Computed values

compound	space group	method	enthalpy of mixing ΔH_mix from the I-42m end members AuCuIn2Te4 and AuAgIn2Te4 [meV per atom]
Au2CuAgIn4Te8	Amm2	DFT-PBEsol	2.264